## β-Ga₂O₃ (C2/m) containing P_Ga defects at 6.3×10²⁰ cm⁻³ (1.67% of all Ga sites), neutral dopants in a periodic supercell, site with 4 O neighbours, lattice fixed at the undoped host's r2SCAN values, site symmetry m
r2SCAN results
remark: not checked against measurements
lattice strain along a if the cell were freed: 0.483 %
fractional change in lattice parameter b upon cell relaxation: 0.060 %
strain along a×b on full cell relaxation: 0.108 %
linear lattice dilation per unit dopant density: 3.42 Å³
calculated band gap change due to dopant-induced lattice strain alone: -0.052 eV